Relaxed structures from a DFT study of the aqueous cleavage of the Sc-O bond of ScF2(H2O)-OSc(OH)2(H2O) (a cluster model of Sc2O3) by F⁻; 3 further explicit waters

They can include metastable forms and fragments. Learned potentials proposed many of the starting structures.

An intermediate (3 F, 12 H, 8 O and 2 Sc atoms, charge -1, singlet), relaxed in B3LYP-D4 in a continuum of water:
25
pbc="F F F"
O -2.78 -0.49 -1.803
Sc -1.112 -0.141 -0.737
O -0.48 1.11 -2.575
O 0.06 -1.711 -1.329
O 0.519 0.931 0.105
Sc 2.126 0.359 1.385
O 2.214 -1.448 0.038
F 1.869 1.897 2.589
F 3.497 1.234 0.273
F 3.378 -0.639 2.553
O -1.586 -1.078 1.018
O 0.503 -0.762 2.478
O -2.207 1.786 -0.077
H -3.209 0.148 -2.387
H 0.468 1.294 -2.672
H 0.241 -1.85 -2.269
H -2.392 -0.832 1.492
H 2.411 -2.292 0.47
H 1.377 -1.604 -0.534
H -1.893 2.212 0.736
H -0.357 -0.919 1.943
H -0.778 0.801 -3.445
H 0.751 -1.618 2.856
H 0.554 1.872 -0.115
H -3.172 1.74 0.006

An intermediate (3 F, 12 H, 8 O and 2 Sc atoms, charge -1, singlet), relaxed in B3LYP-D4 in a continuum of water:
25
pbc="F F F"
O 0.647 -1.898 0.056
Sc 1.511 -0.099 -0.558
O 0.156 0.234 -2.064
O 3.008 -0.942 -1.584
O -0.29 0.814 0.904
Sc -2.598 0.303 0.75
O -1.852 -1.664 0.095
F -2.357 -0.27 2.602
F -2.941 2.196 1.103
F -4.434 -0.252 0.448
O 2.511 -0.263 1.524
O 2.158 1.818 -0.437
O -2.192 0.822 -1.357
H 0.951 -2.375 0.841
H 0.163 -0.336 -2.845
H -0.14 1.77 0.796
H 3.685 -0.374 -1.978
H -2.173 -1.981 -0.761
H 2.723 -1.147 1.863
H 0.01 0.619 1.808
H 3.308 0.27 1.67
H 2.549 2.224 0.347
H -0.81 -1.794 0.085
H -2.36 1.74 -1.616
H -1.233 0.587 -1.692

The products' complex (3 F, 12 H, 8 O and 2 Sc atoms, charge -1, singlet), relaxed in B3LYP-D4 in a continuum of water:
25
pbc="F F F"
O 0.967 -0.864 1.558
Sc -0.509 -1.738 0.47
O -0.459 -1.214 -1.495
O -1.859 -0.316 1.009
O -1.527 -3.357 1.044
Sc 0.464 2.825 -0.504
O -1.533 1.887 -0.255
F -0.286 3.629 -2.126
F 2.335 3.317 -0.824
F 0.028 4.3 0.714
O 1.093 -3.337 0
O 0.963 0.943 -1.576
O 0.974 1.686 1.33
H 1.859 -1.236 1.597
H -0.107 -1.844 -2.139
H -2.425 -3.269 1.392
H -2.8 -0.521 1.092
H -2.094 1.847 -1.044
H -1.683 1.006 0.254
H 1.883 -3.054 -0.488
H 0.787 -4.141 -0.449
H 1.89 0.663 -1.589
H 0.402 0.089 -1.566
H 0.991 0.664 1.424
H 0.647 2.035 2.172

The reactants' complex (3 F, 12 H, 8 O and 2 Sc atoms, charge -1, singlet), relaxed in B3LYP-D4 in a continuum of water:
25
pbc="F F F"
O -1.202 -3.188 -1.422
Sc -0.833 -1.43 -0.648
O -1.117 -0.253 -2.485
O -0.199 -2.204 1.306
O 1.017 -0.532 -0.684
Sc 1.302 1.582 -0.308
O -0.079 1.958 -1.768
F 1.514 3.41 0.382
F 2.933 1.612 -1.393
F 0.693 -0.41 2.831
O -2.283 -0.366 0.234
O 2.488 0.771 1.458
O -0.418 1.346 1.198
H -2.019 -3.508 -1.828
H -0.099 0.76 1.932
H 1.776 -1.075 -0.429
H -0.808 -2.776 1.797
H -0.76 0.695 -2.271
H -0.718 2.675 -1.65
H -2.958 0.058 -0.314
H -1.203 0.85 0.837
H 1.879 0.268 2.083
H 2.955 1.424 2
H -2.019 -0.148 -2.821
H 0.161 -1.515 1.964

A reactant or product on its own (2 F, 6 H, 5 O and 2 Sc atoms, singlet), relaxed in B3LYP-D4 in a continuum of water:
15
pbc="F F F"
O -0.948 -2.348 -1.612
Sc 0.082 -0.864 -0.879
O 0.68 -1.2 1.013
O 1.789 -0.511 -2.179
O -0.867 0.788 -0.74
Sc -1.143 1.964 0.737
O -0.358 0.728 2.278
F -3.013 2.327 1.04
F -0.116 3.583 0.553
H -1.84 -2.37 -1.984
H 0.725 -2.077 1.42
H 2.375 0.254 -2.051
H 2.349 -1.238 -2.5
H 0.167 1.072 3.017
H 0.117 -0.108 1.888
